DFT results

| formula | symmetry | theory | result |
|---|---|---|---|
| RbLuZnSe3 | Cmcm | r²SCAN | modulus of rigidity (G) 17 GPa; tensile modulus 42 GPa |
| CaCdSe2 | P-4m2 | r²SCAN+rVV10 | bulk modulus 44 GPa |